Within r²SCAN+rVV10, InTe2Se (P21/c) is found to have a formation energy per atom of -0.29 eV/atom.